First-principles data

- amorphous indium zinc oxide with an atomic In:Zn ratio of 5:1, hydroxyl's O at interstitial H (charge +1): LAK with a full core hole on r2SCAN geometries (remark: such values missed their lab check; a learned potential made the glass; some sites include a lasting rearrangement of the glass) shift of the centroid of the O K-edge absorption (relative to the same atom without the defect, mean over 28 sites) 1.05 eV, shift of the centroid of the O K-edge absorption (relative to the same atom without the defect, lowest of 28 sites) 0.56 eV, shift of the centroid of the O K-edge absorption (relative to the same atom without the defect, highest of 28 sites) 1.45 eV, scatter (1σ) of the shift of the centroid of the O K-edge absorption (over 28 sites) 0.24 eV, shift of the centroid of the O K-edge absorption (relative to the same atom without the defect, mean over the 6 sites where it's bonded to 2 In and 1 Zn) 0.95 eV, shift of the centroid of the O K-edge absorption (relative to the same atom without the defect, mean over the 17 sites where it's bonded to 3 In) 1.07 eV
- amorphous gallium zinc oxide with an atomic Ga:Zn ratio of 1:1, hydroxyl's O at interstitial H (charge +1): LAK with a full core hole on r2SCAN geometries (remark: such values missed their lab check; a learned potential made the glass; some sites include a lasting rearrangement of the glass) shift of the centroid of the O K-edge absorption (relative to the same atom without the defect, mean over 32 sites) 0.91 eV, shift of the centroid of the O K-edge absorption (relative to the same atom without the defect, lowest of 32 sites) 0.52 eV, shift of the centroid of the O K-edge absorption (relative to the same atom without the defect, highest of 32 sites) 1.48 eV, scatter (1σ) of the shift of the centroid of the O K-edge absorption (over 32 sites) 0.23 eV, shift of the centroid of the O K-edge absorption (relative to the same atom without the defect, mean over the 6 sites where it's bonded to 2 Ga) 1.07 eV, shift of the centroid of the O K-edge absorption (relative to the same atom without the defect, mean over the 12 sites where it's bonded to 1 Ga and 1 Zn) 0.87 eV
- amorphous indium zinc oxide with an atomic In:Zn ratio of 1:1, O atom (of those within 4 Å) whose 1s level changes most at an O vacancy (charge +2): r2SCAN with a full core hole (remark: such values missed their lab check; a learned potential made the glass; some sites aren't minima in HSE06; some sites include a lasting rearrangement of the glass) shift of the centroid of the O K-edge absorption (relative to the same atom without the defect, mean over the 8 sites where it's bonded to 3 In and 1 Zn) -0.13 eV, shift of the centroid of the O K-edge absorption (relative to the same atom without the defect, mean over the 6 sites where it's bonded to 1 In and 3 Zn) 0.01 eV
- amorphous 1:2:1 indium-gallium-zinc oxide, O atom (of those within 4 Å) whose 1s level changes most at an O vacancy (charge +2): r2SCAN with half a core hole (remark: such values missed their lab check; a learned potential made the glass; some sites aren't minima in HSE06; some sites include a lasting rearrangement of the glass) shift of the centroid of the O K-edge absorption (relative to the same atom without the defect, mean over 34 sites) -0.17 eV, shift of the centroid of the O K-edge absorption (relative to the same atom without the defect, lowest of 34 sites) -0.78 eV, shift of the centroid of the O K-edge absorption (relative to the same atom without the defect, highest of 34 sites) 0.84 eV, scatter (1σ) of the shift of the centroid of the O K-edge absorption (over 34 sites) 0.31 eV, shift of the centroid of the O K-edge absorption (relative to the same atom without the defect, mean over the 6 sites where it's bonded to 2 Ga and 1 Zn) -0.10 eV, shift of the centroid of the O K-edge absorption (relative to the same atom without the defect, mean over the 3 sites where it's bonded to 2 Ga and 2 Zn) -0.46 eV
- amorphous 2:3:1 indium-gallium-zinc oxide, O atom (of those within 4 Å) whose 1s level changes most at an O vacancy (charge +2): LAK with a full core hole on r2SCAN geometries (remark: such values missed their lab check; a learned potential made the glass; some sites include a lasting rearrangement of the glass) shift of the centroid of the O K-edge absorption (relative to the same atom without the defect, mean over 36 sites) -0.17 eV, shift of the centroid of the O K-edge absorption (relative to the same atom without the defect, lowest of 36 sites) -1.11 eV, shift of the centroid of the O K-edge absorption (relative to the same atom without the defect, highest of 36 sites) 0.27 eV, scatter (1σ) of the shift of the centroid of the O K-edge absorption (over 36 sites) 0.29 eV, shift of the centroid of the O K-edge absorption (relative to the same atom without the defect, mean over the 8 sites where it's bonded to 2 In and 1 Ga) -0.06 eV, shift of the centroid of the O K-edge absorption (relative to the same atom without the defect, mean over the 5 sites where it's bonded to 2 In, 1 Ga and 1 Zn) -0.43 eV
- non-crystalline InGaZnO4, hydroxyl's O at interstitial H (charge +1): r2SCAN with a full core hole (remark: such values missed their lab check; a learned potential made the glass; some sites aren't minima in HSE06; some sites include a lasting rearrangement of the glass) shift of the centroid of the O K-edge absorption (relative to the same atom without the defect, mean over the 12 sites where it's bonded to 1 In and 2 Zn) 0.90 eV
- amorphous 4:1:1 indium-gallium-zinc oxide, hydroxyl's O at interstitial H (charge +1): r2SCAN with a full core hole (remark: such values missed their lab check; a learned potential made the glass; some sites aren't minima in HSE06; some sites include a lasting rearrangement of the glass) shift of the centroid of the O K-edge absorption (relative to the same atom without the defect, mean over 30 sites) 1.00 eV, shift of the centroid of the O K-edge absorption (relative to the same atom without the defect, lowest of 30 sites) 0.62 eV, shift of the centroid of the O K-edge absorption (relative to the same atom without the defect, highest of 30 sites) 1.31 eV, scatter (1σ) of the shift of the centroid of the O K-edge absorption (over 30 sites) 0.20 eV, shift of the centroid of the O K-edge absorption (relative to the same atom without the defect, mean over the 4 sites where it's bonded to 2 In) 1.02 eV, shift of the centroid of the O K-edge absorption (relative to the same atom without the defect, mean over the 4 sites where it's bonded to 2 In and 1 Ga) 1.07 eV
- amorphous indium gallium oxide with an atomic In:Ga ratio of 1:1, hydroxyl's O at interstitial H (charge +1): r2SCAN with a full core hole (remark: such values missed their lab check; a learned potential made the glass; some sites include a lasting rearrangement of the glass) shift of the centroid of the O K-edge absorption (relative to the same atom without the defect, mean over the 5 sites where it's bonded to 3 In) 1.00 eV, shift of the centroid of the O K-edge absorption (relative to the same atom without the defect, mean over the 9 sites where it's bonded to 1 In and 1 Ga) 1.10 eV
- amorphous 3:1:2 indium-gallium-zinc oxide, O atom (of those within 4 Å) whose 1s level changes most at an O vacancy (charge 0): r2SCAN with half a core hole (remark: such values missed their lab check; a learned potential made the glass; some sites may ionize in a larger cell; some sites include a lasting rearrangement of the glass) shift of the centroid of the O K-edge absorption (relative to the same atom without the defect, mean over 24 sites) -0.14 eV, shift of the centroid of the O K-edge absorption (relative to the same atom without the defect, lowest of 24 sites) -0.55 eV, shift of the centroid of the O K-edge absorption (relative to the same atom without the defect, highest of 24 sites) 0.25 eV, scatter (1σ) of the shift of the centroid of the O K-edge absorption (over 24 sites) 0.22 eV, shift of the centroid of the O K-edge absorption (relative to the same atom without the defect, mean over the 5 sites where it's bonded to 3 In and 1 Zn) -0.06 eV, shift of the centroid of the O K-edge absorption (relative to the same atom without the defect, mean over the 5 sites where it's bonded to 1 In, 1 Ga and 2 Zn) -0.16 eV